Simulation summary

## monoclinic intermetallic Fe5Ni2 in C2/m
r²SCAN results
remark: doubtful: it includes the strain energy of another functional's geometry
formation energy: -0.01 eV per atom

## tetragonal BGO (Bi4Ge3O12) in I4/mmm
rev-vdW-DF2 results
remark: doubtful: two programs disagree under rev-vdW-DF2
calculated band gap: 0.74 eV
measured: Bi4Ge3O12 (eulytite, I-43d): band gap = 4.1 eV (298 K, approximate)

## Cs2CuNiCl6 in P-3m1
r²SCAN results
density of states within about 0.2 eV of the Fermi level: 0.518 states/eV per atom
largest spin moment on one atom: 1.582 μB

## cubic tin mercury sulfide (SnHg3S4) in P-43m
MACE-MPA-0 (machine-learned potential) results
remark: without LO-TO splitting
highest zone-center phonon: 226 cm⁻¹

## VPtPdCu in F-43m
r²SCAN results
density: 12.55 g/cm³
mean distance to the nearest neighbour: 2.615 Å
lattice constant a: 6.039 Å
mean distance from the V site to its 8 nearest neighbours: 2.615 Å

## C5H5NO3S in P21/c, at 6 GPa
PBEsol+D3 results
calculated band gap: 2.65 eV

## orthorhombic PbH3BrClF in Pnma
SOGGA11 results
calculated band gap: 2.84 eV

## rock-salt tin monotelluride in Fm-3m, -0.8% uniaxial strain along [001]
OFR2 results
energy relative to the unstrained cell: 0.747 meV/atom
uniaxial stress, positive in tension: -1.046 GPa